r2SCAN meta-GGA gives lutetium-doped wurtzite Al₀.₇₅Sc₀.₂₅N (12.5% of cation sites) (no applied stress, one SQS realization with cell contents Al₃₀Sc₁₂Lu₆N₄₈) a static permittivity perpendicular to c (at fixed strain) of 9.61 and a static permittivity along c (at fixed strain) of 13.75.
DFT (PBEsol) predicts that wurtzite GaN with substitutional Be (2.08% of cations) and substitutional O (2.08% of anions) (no applied stress, one SQS realization with cell contents Ga₄₇BeN₄₇O) (remark: not checked against measurements) has a static permittivity perpendicular to c (at fixed strain) of 10.33 and a static permittivity along c (at fixed strain) of 11.23.
r2SCAN+rVV10 gives magnesium-doped wurtzite ZnO (66.7% of cation sites) (no applied stress, one SQS realization with cell contents Mg₃₂Zn₁₆O₄₈) (remark: not checked against measurements) a static permittivity perpendicular to c (at fixed strain) of 6.17 and a static permittivity along c (at fixed strain) of 7.36.
HSE06 hybrid DFT predicts that wurtzite AlN with substitutional Be (8.33% of cations) and substitutional O (8.33% of anions) (no applied stress, one SQS realization with cell contents Al₄₄Be₄N₄₄O₄) has a static permittivity perpendicular to c (at fixed strain) of 7.78 and a static permittivity along c (at fixed strain) of 9.09.
r2SCAN meta-GGA predicts that w-Al₀.₇₅Sc₀.₂₅N with 12.5% O on the anion sublattice and 4.17% compensating vacancies on the cation sublattice (no applied stress, one SQS realization with cell contents Al₃₄Sc₁₂N₄₂O₆) has a static permittivity perpendicular to c (at fixed strain) of 8.76 and a static permittivity along c (at fixed strain) of 11.66.
DFT (PBEsol) predicts that AlN (wurtzite), In content 4.17% and Lu content 4.17% of cation sites (no applied stress, one SQS realization with cell contents Al₄₄In₂Lu₂N₄₈) has a static permittivity perpendicular to c (at fixed strain) of 8.65 and a static permittivity along c (at fixed strain) of 10.34.
DFT-LDA gives indium-doped wurtzite GaN (8.33% of cation sites) (no applied stress, one SQS realization with cell contents Ga₄₄In₄N₄₈) (remark: not checked against measurements) a static permittivity perpendicular to c (at fixed strain) of 10.01 and a static permittivity along c (at fixed strain) of 11.05.
DFT (PBEsol) gives AlN (wurtzite), Mg content 16.7% and Ta content 8.33% of cation sites ((0001) thin film under 0% biaxial strain, one quasirandom Al₃₆Mg₈Ta₄N₄₈ supercell) (remark: not checked against measurements) a static permittivity perpendicular to c (at fixed strain) of 9.06 and a static permittivity along c (at fixed strain) of 11.14.
HSE06 hybrid DFT gives scandium-doped wurtzite GaN (66.7% of cation sites) (no applied stress, one SQS realization with cell contents Sc₃₂Ga₁₆N₄₈) (remark: not checked against measurements) a static permittivity perpendicular to c (at fixed strain) of 11.54 and a static permittivity along c (at fixed strain) of 35.68.
r2SCAN meta-GGA gives AlN (wurtzite), Zn content 8.33% and V content 4.17% of cation sites (no applied stress, one SQS realization with cell contents Al₄₂Zn₄V₂N₄₈) a static permittivity perpendicular to c (at fixed strain) of 8.71 and a static permittivity along c (at fixed strain) of 10.27.
DFT-LDA gives wurtzite GaN with Be on 25% of the cation sites and Si on 25% of the cation sites (stress-free, one quasi-random Ga24Be12Si12N48 cell) (remark: not checked against measurements) a static permittivity perpendicular to c (at fixed strain) of 10.02 and a static permittivity along c (at fixed strain) of 10.84.
HSE06 hybrid DFT gives wurtzite AlN with Be on 12.5% of the cation sites and Ti on 12.5% of the cation sites (stress-free, one quasi-random Al36Be6Ti6N48 cell) a static permittivity perpendicular to c (at fixed strain) of 9.44 and a static permittivity along c (at fixed strain) of 12.81.
DFT (PBEsol) predicts that wurtzite AlN:Y with 16.7% cation substitution and Y columns running along the c axis (σ = 0, Al₄₀Y₈N₄₈ supercell) has a static permittivity perpendicular to c (at fixed strain) of 9.81 and a static permittivity along c (at fixed strain) of 11.80.
HSE06 hybrid DFT gives the wurtzite polymorph of ZnO missing 4.17% of its lattice oxygen with the resulting vacancies uncompensated (σ = 0, Zn₄₈O₄₆ supercell) (remark: not checked against measurements) a static permittivity perpendicular to c (at fixed strain) of 8.93 and a static permittivity along c (at fixed strain) of 9.75.
r2SCAN meta-GGA predicts that wurtzite Al₀.₇₅Sc₀.₂₅N:Mg (12.5% of cation sites) with compensating N vacancies (4.17% of N sites) (no applied stress, one SQS realization with cell contents Al₃₀Sc₁₂Mg₆N₄₆) has a static permittivity perpendicular to c (at fixed strain) of 9.38 and a static permittivity along c (at fixed strain) of 13.34.
HSE06 hybrid DFT predicts that AlN (wurtzite), Sr content 12.5% and Si content 12.5% of cation sites (no applied stress, one SQS realization with cell contents Al₃₆Sr₆Si₆N₄₈) has a static permittivity perpendicular to c (at fixed strain) of 9.30 and a static permittivity along c (at fixed strain) of 10.22.
r2SCAN meta-GGA predicts that AlN (wurtzite), Ca content 8.33% and Ge content 8.33% of cation sites (no applied stress, one SQS realization with cell contents Al₄₀Ca₄Ge₄N₄₈) has a static permittivity perpendicular to c (at fixed strain) of 8.44 and a static permittivity along c (at fixed strain) of 9.92.
r2SCAN meta-GGA gives lanthanum-doped wurtzite GaN (16.7% of cation sites) (no applied stress, one SQS realization with cell contents Ga₄₀La₈N₄₈) (remark: not checked against measurements) a static permittivity perpendicular to c (at fixed strain) of 12.82 and a static permittivity along c (at fixed strain) of 14.58.
r2SCAN meta-GGA predicts that gallium-doped wurtzite Al₀.₇₅Sc₀.₂₅N (8.33% of cation sites) ((0001) thin film under +2% biaxial strain, one quasirandom Al₃₂Sc₁₂Ga₄N₄₈ supercell) (remark: not checked against measurements) has a static permittivity perpendicular to c (at fixed strain) of 9.59 and a static permittivity along c (at fixed strain) of 13.31.
r2SCAN meta-GGA predicts that wurtzite ZnO with Mg on 50% of the cation sites, with the dopants confined to every second basal plane (stress-free, Zn24Mg24O48 cell) (remark: not checked against measurements) has a static permittivity perpendicular to c (at fixed strain) of 6.97 and a static permittivity along c (at fixed strain) of 7.56.
r2SCAN+rVV10 gives wurtzite Al₀.₇₅Sc₀.₂₅N:Be (18.8% of cation sites) with compensating N vacancies (6.25% of N sites) (no applied stress, one SQS realization with cell contents Al₂₇Sc₁₂Be₉N₄₅) a static permittivity perpendicular to c (at fixed strain) of 9.35 and a static permittivity along c (at fixed strain) of 14.22.
DFT-LDA predicts that wurtzite AlN with B on 4.17% of the cation sites ((0001) film at +3% biaxial strain, one quasi-random Al46B2N48 cell) (remark: not checked against measurements) has a static permittivity perpendicular to c (at fixed strain) of 8.91 and a static permittivity along c (at fixed strain) of 10.39.
r2SCAN+rVV10 gives w-Al₀.₇₅Sc₀.₂₅N with 6.25% O on the anion sublattice and 2.08% compensating vacancies on the cation sublattice ((0001) thin film under +3% biaxial strain, one quasirandom Al₃₅Sc₁₂N₄₅O₃ supercell) (remark: not checked against measurements) a static permittivity perpendicular to c (at fixed strain) of 9.36 and a static permittivity along c (at fixed strain) of 13.13.
r2SCAN+rVV10 gives beryllium-doped wurtzite ZnO (8.33% of cation sites) ((0001) thin film under +2% biaxial strain, one quasirandom Zn₄₄Be₄O₄₈ supercell) (remark: not checked against measurements) a static permittivity perpendicular to c (at fixed strain) of 9.06 and a static permittivity along c (at fixed strain) of 9.98.
DFT-LDA gives wurtzite Al₀.₆₇Sc₀.₃₃N with substitutional Ti (2.08% of cations) and substitutional C (2.08% of anions) (no applied stress, one SQS realization with cell contents Al₃₁Sc₁₆TiCN₄₇) a static permittivity perpendicular to c (at fixed strain) of 10.06 and a static permittivity along c (at fixed strain) of 14.41.
DFT-LDA predicts that GaN (wurtzite), Mg content 12.5% and Si content 12.5% of cation sites (no applied stress, one SQS realization with cell contents Ga₃₆Mg₆Si₆N₄₈) (remark: not checked against measurements) has a static permittivity perpendicular to c (at fixed strain) of 9.80 and a static permittivity along c (at fixed strain) of 10.78.
r2SCAN+rVV10 gives GaN (wurtzite), Ca content 8.33% and Zr content 8.33% of cation sites (no applied stress, one SQS realization with cell contents Ga₄₀Ca₄Zr₄N₄₈) (remark: not checked against measurements) a static permittivity perpendicular to c (at fixed strain) of 10.58 and a static permittivity along c (at fixed strain) of 12.61.
HSE06 hybrid DFT predicts that cation-deficient wurtzite Zn₀.₆₇Mg₀.₃₃O with 2.08% of cation sites vacant to compensate Ti on 2.08% of cation sites (no applied stress, one SQS realization with cell contents Zn₃₀Mg₁₆TiO₄₈) (remark: not checked against measurements) has a static permittivity perpendicular to c (at fixed strain) of 7.25 and a static permittivity along c (at fixed strain) of 8.54.
HSE06 hybrid DFT gives wurtzite Al0.67Sc0.33N with Mg on 2.08% of the cation sites and Hf on 2.08% of the cation sites (stress-free, one quasi-random Al30Sc16HfMgN48 cell) a static permittivity perpendicular to c (at fixed strain) of 9.31 and a static permittivity along c (at fixed strain) of 13.22.
r2SCAN meta-GGA predicts that neodymium-doped wurtzite AlN (25% of cation sites) (no applied stress, one SQS realization with cell contents Al₃₆Nd₁₂N₄₈) has a static permittivity perpendicular to c (at fixed strain) of 11.50 and a static permittivity along c (at fixed strain) of 13.67.
r2SCAN+rVV10 gives GaN (wurtzite), Mg content 12.5% and Mo content 4.17% of cation sites (no applied stress, one SQS realization with cell contents Ga₄₀Mg₆Mo₂N₄₈) (remark: not checked against measurements) a static permittivity perpendicular to c (at fixed strain) of 10.71 and a static permittivity along c (at fixed strain) of 12.56.
HSE06 hybrid DFT gives erbium-doped wurtzite AlN (41.7% of cation sites) (no applied stress, one SQS realization with cell contents Al₂₈Er₂₀N₄₈) a static permittivity perpendicular to c (at fixed strain) of 10.21 and a static permittivity along c (at fixed strain) of 13.21.